According to HISS, a (10-10) slab of aluminum niobium carbide AlNbC2 [R-3m] (9.0 Å film) has a density of electronic states g(E) within roughly 0.2 eV on either side of the Fermi level of 0.229 states/eV per atom.